atomic H adsorbed on Al-terminated θ-CuAl2(001) precovered with 21.9 Cu per nm², A = 1.46 nm²
functional: rev-vdW-DF2
remark: the surface itself rearranges; the layer rearranges into a lower form than its reference; an adsorbed state may be short-lived; the layer is metastable
net Bader charge on the adsorbate: -0.31 e
work function change on adsorption: 0.11 eV
highest harmonic wavenumber of the adsorbate: 1097 cm-1

Zn(C2H5) adsorbed on Ir(111)
functional: rev-vdW-DF2
net Bader charge on the adsorbate: 0.36 e
work function change on adsorption (one adsorbate per 1.03 nm²): -0.38 eV
highest harmonic wavenumber of the adsorbate: 3010 cm-1